Calculated properties

Ir(C2H5)F5* dissociation to Ir(C2H4)F5* + H* at the (111) surface of iridium by rev-vdW-DF2 (remark: this method puts whole depositions too far uphill) → reaction energy for separately adsorbed reactants and products -0.38 eV
the product complex of the gas-phase ligand exchange Cu(acac)2 + BH3 → CuH(acac) + BH2OC(CH3)(CHC(CH3)(O)), doublet; acac: acetylacetonate by ωB97X-D3(BJ) → Cu–O distance (bond broken in the reaction) 3.21 Å, Mayer bond index of the Cu-O bond that the reaction cleaves 0.00, B–H distance (bond broken in the reaction) 3.26 Å, Mayer bond index of the B-H bond that the reaction cleaves 0.00, copper–hydrogen distance for the bond that the reaction forms 1.52 Å, Mayer bond order of the Cu–H bond formed in the reaction 0.91
a shorted capacitor of tetragonal (P4mm) PbTiO3 (001) between Pt(001) electrodes, 17 cation planes thick, ending in TiO2, fcc Pt strained to fit the film, abrupt single-domain model, with Nb in place of all the outermost cations at its top interface by LDA on r2SCAN+rVV10 geometries (remark: not checked against measurements) → ΔE (P_up state minus P_down state) -0.46 J m⁻²
amorphous SiO2 surface with an OH density of 4.1 nm⁻², bis(ethylcyclopentadienyl)ruthenium adsorbed on a full inhibitor layer of (diethylamino)trimethylsilane (bound by SiMe3(NEt2) + H* → SiC3H9* + C4H11N; 2.8 per nm²), 1.45 nm² supercell by ωB97M-V//r2SCAN+rVV10 (remark: not checked against measurements; one patch of a glass that a learned potential made; the slab has a lower form) → molecular adsorption energy (negative if bound) -0.75 eV
amorphous indium gallium zinc oxide with an atomic ratio of In:Ga:Zn = 2:1:1, 12 non-hydroxyl O atoms (those within 4 Å of the defect) at interstitial H (charge -1; as a hydroxyl; nearest metals Zn at 2.5 Å, Zn at 2.6 Å, Ga at 2.7 Å, In at 2.8 Å and Ga at 3.0 Å) by r²SCAN (remark: not checked against measurements; a learned potential made the glass; the structure isn't a minimum in HSE06; metals trap two of the electrons, and in HSE06 such forms are almost never as stable as charge +1; includes a lasting rearrangement of the glass; without the cell's charged background, about 0.2 eV higher per unit of positive charge) → average O 1s XPS binding-energy shift (initial-state approximation, referenced to the same atoms without the defect) 0.00 eV
amorphous indium gallium zinc oxide with an atomic ratio of In:Ga:Zn = 1:1:2, Ga atom (bonded to 4 O; 2.66 Å from the defect) at interstitial H (charge +1; as a hydroxyl; nearest metals Ga at 2.5 Å, Zn at 2.6 Å, Zn at 2.6 Å, Ga at 2.7 Å and In at 2.7 Å) by r²SCAN (remark: not checked against measurements; a learned potential made the glass; without the cell's charged background, about 0.2 eV higher per unit of positive charge; with the core hole its sign may differ) → initial-state Ga 1s core-level shift (CLS) from the mean Ga binding energy in the defect-free film -0.14 eV, Ga 1s BE shift (initial state only, same atom, defective minus pristine) 0.12 eV
rock-salt MgO, O-site N (N_O), charge 0, spin 1/2, about D3d symmetry, nucleus: Mg with 5 O at 2.07 to 2.12 Å and 1 N at 2.14 Å, 2.14 Å from the atom with the most spin, mean of 6 alike by HSE06 (remark: the isotropic part lacks core polarization) → isotropic hyperfine constant a(²⁵Mg) -0.31 MHz, ²⁵Mg axial hyperfine parameter b (A∥ = a + 2b) -0.87 MHz
the reaction I2* → 2 I* on Si-terminated CoSi2(111) by harmonic transition-state theory on optB88-vdW//rev-vdW-DF2 (remark: the same calculation in rev-vdW-DF2 missed its lab check on barriers; the path may rise further; only an estimate, as no saddle converged) → log10(k_1/s⁻¹), forward step, T = 200 °C 12.2, log10(k_1/s⁻¹), forward step, T = 300 °C 12.2, log10(k_1/s⁻¹), forward step, T = 400 °C 12.2, log10(k_rev/s⁻¹) at 300 °C, per site at unit coverages -1.8, log10 of the reactive uptake coefficient per gas-surface collision at T = 300 °C 0.0
β-Si3N4, Si-site Sn (Sn_Si), neutral, defect concentration 1 × 10²⁰ cm⁻³ by PBEsol (partly with r2SCAN force constants) + T-matrix and Boltzmann transport (remark: the same calculation in r2SCAN missed its lab check; may not be converged in the phonon mesh; this method makes the pure crystal's conductivity far too high) → 300 K lattice thermal conductivity k_⊥c 45.4 W/(m·K), lattice thermal conductivity along the c axis at 300 K 83.3 W/(m·K)
Ru in P63/mmc, W on Ru's site at the I1 stacking fault on (0001) by r²SCAN (remark: this method missed its lab check; the reference site may not be converged) → Δγ per 1% of sites (dilute random solution estimate) -3.4 mJ/m²
In-Zn-O in the amorphous phase (In:Zn at. ratio 1:3), Zn atom (neighbours O at 1.89, 1.96 and 2.01 Å; nearest metal In at 2.86 Å; 2.28 Å from the defect) at an O vacancy (charge +1; the missing O was bonded to 4 Zn; nearest metals Zn at 1.9 Å, Zn at 2.1 Å, Zn at 2.3 Å, Zn at 2.4 Å and Zn at 3.4 Å) by HSE06 on r2SCAN geometries (remark: a learned potential made the glass; the structure isn't a minimum in HSE06; it may ionize in a larger cell; this form is never the stable one in HSE06) → s-like net spin within the atom's PAW radius 0.008 electrons, p spin population ρ_p inside the atom's PAW sphere 0.012 electrons, d component of the site-projected spin magnetisation (PAW sphere) 0.006 electrons
reaction Cu(P(CH3)3)(Cp)* → Cu(Cp)* + P(CH3)3* on Al-terminated θ-CuAl2(001) by RPBE//rev-vdW-DF2 → activation energy (E_a) relative to the adsorbed reactant state 0.41 eV, E_TS − E(gas-phase reactant) -0.05 eV
gas-phase dissociative ionization e⁻ + ZrCl3(OPh) → ZrCl2(OPh)⁺ + Cl + 2 e⁻ by PBE0-D3(BJ)//ωB97X-D3(BJ) (remark: not checked against measurements) → thermodynamic threshold (T = 0 K) 12.03 eV
SiCl2F* → SiCl2* + F* on the Mo/Si-terminated (110) surface of tetragonal MoSi2 by harmonic transition-state theory on rev-vdW-DF2 (remark: this method missed its lab check on barriers; no saddle was found on the path) → log10(k_1/s⁻¹), forward step, T = 200 °C 5.5, log10(k_1/s⁻¹), forward step, T = 300 °C 7.0, log10(k_1/s⁻¹), forward step, T = 400 °C 8.1, log10(k_rev/s⁻¹) at 300 °C, per site at unit coverages 12.5
TiN (100), bare, reaction Mo(PhEt)2 → C16H19Mo* + H* (by C-H scission, on the surface's metal atoms; Mo(PhEt)2 = bis(ethylbenzene)molybdenum) at a full inhibitor layer of butylphosphonic acid (bound by BuPO3H2 → PC4H10O3* + ½ H2; 5.6 per nm²), less one molecule per cell,, 1.78 nm² supercell by rev-vdW-DF2//r2SCAN+rVV10 (remark: not checked against measurements; from a constrained structure, not a true saddle) → ΔE_TS (vs. separated reactants) 3.18 eV, increase in TS energy caused by the inhibitor, relative to the uninhibited surface, each at its best site 2.99 eV
porous OSG (SiCOH) network of composition Si27C18O45H54 with three Si atoms for every two methyl groups, one He atom, at the limiting aperture of a single model cell, centered 2.55 Å from the closest atom of the undeformed glass, with a nearest contact of 2.63 Å from diffusant He to network H by r2SCAN on r2SCAN+rVV10 geometries (remark: not checked against measurements; the glass is a bond-switching model) → E_a for permeation (highest transition state on the easiest route through the glass vs. the free gas) 0.02 eV, overall diffusion barrier along the optimal minimum-energy path (MEP) through the glass, referenced to the lowest-energy site 0.02 eV
the aqueous cleavage of the Si-N bond of Si(NH2)3-NHBH2 (a cluster model of SiBN) by OH⁻, 3 further explicit waters, etchant at 1 mol/L, associative path by ωB97M-V/SMD//B3LYP-D4 (remark: this method missed its lab check; ωB97M-V's Si-N barriers are far below those from measured etch rates) → gas-phase electronic energy term in the Gibbs free energy barrier ΔG‡ at 25 °C -27.3 kJ mol⁻¹, ΔΔG‡_solv (continuum model, 25 °C) 19.4 kJ mol⁻¹, ΔZPVE term in ΔG‡ (25 °C) 15.8 kJ mol⁻¹, thermal correction to ΔH‡ at 25 °C (ZPE not included) -7.2 kJ mol⁻¹, ΔG‡ − ΔH‡ at 25 °C (entropic term, −TΔS‡) 67.5 kJ mol⁻¹
4H-SiC, interstitial F (F_i) diffusion, path: the lowest for long-range travel within one plane, charge -1 by r²SCAN (remark: not checked against measurements) → migration energy barrier 2.36 eV
gaseous RhMeF⁻, triplet, anion of: fluoro(methyl)rhodium by ωB97X-D3(BJ) → ZPE 0.947 eV, lowest vibrational frequency in the harmonic approximation 98 cm-1, maximum harmonic vibrational wavenumber 3056 cm-1
isolated neutral Sn–W diatomic system, minimum-energy electronic state among those found by scalar-relativistic r2SCAN → HOMO energy at 1.5 Å -4.43 eV, HOMO energy at 1.6 Å -4.17 eV, HOMO energy at 1.8 Å -4.83 eV, HOMO energy at 2 Å -4.63 eV, HOMO energy at 2.2 Å -4.55 eV, HOMO energy at 2.4 Å -4.48 eV
ZnO (P63mc) at a doping level of 1.2×10²¹ cm⁻³ (2.78% substitution of Zn by Mo), periodically repeated neutral impurity with 3m point symmetry, at the pure host's r2SCAN lattice constants, SOC not included by r²SCAN (remark: not checked against measurements) → zone-folding-corrected Fermi velocity ratio v_F(doped)/v_F(undoped band) 0.94, retained spectral weight (unfolded band, Fermi surface) 92 %, proportion of the band's wavefunction weight on Mo sites at E = E_F 3.6 %, replaced-atom character of the undoped band at the Fermi surface 1.2 %
H interstitial in amorphous InGaZnO4 (cooling rate 270 K/ps), number of atoms: 168, sample index: 6 by HSE06 (remark: a learned potential made the glass; the activation energy is too high, to judge by measurements) → long-range migration barrier from the lowest-energy site, charge state +1 1.36 eV
reaction Al(CH3CH(CH2)CH3)* + H* → Al* + CH3CH(CH3)CH3* on Al-terminated RuAl(100) by rev-vdW-DF2 → Al-C separation at the saddle point for the dissociating bond 2.40 Å, C-H bond length in the transition state (forming bond) 1.53 Å, transition-state imaginary-mode wavenumber with immobile slab atoms, sign dropped 1339 cm-1, net Bader charge of the adsorbate at the transition state -0.65 e, ZPE difference between transition state and initial state -0.01 eV
reaction Si(CH3)(OC(CH3)(CHC(CH3)(O)))* → acac* + SiCH3* on Co(0001), acac: acetylacetonate by harmonic transition-state theory on optB88-vdW//rev-vdW-DF2 (remark: the same calculation in rev-vdW-DF2 missed its lab check on barriers) → log10(k_1/s⁻¹), forward step, T = 200 °C 6.3, log10(k_1/s⁻¹), forward step, T = 300 °C 7.4, log10(k_1/s⁻¹), forward step, T = 400 °C 8.2, log10(k_rev/s⁻¹) at 300 °C, per site at unit coverages 8.8